Calculated properties

We ran vdW-DF-cx on CdHgSBr (space group No. 65) and found that its E_form is -0.26 eV atom⁻¹.